Calculated properties

Q: What does PBEsol give for Ta₂NbMoC₄ [C2/m, no. 12] ((100) plane strained biaxially by +1.5%, remaining dimensions unchanged)?
A: The calculated energy band gap is 0.00 eV.

Task: estimate the LDA result for Mg₂ScPO₂ [I4/mmm, no. 139].
Answer: calculated energy band gap 0.00 eV

Q: What does PBEsol give for TaVC [P3m1, no. 156]?
A: The calculated energy band gap is 0.00 eV.

Task: estimate the PBE+D3 result for Cs2AuInBr6 [Pmn21].
Answer: calculated energy band gap 0.61 eV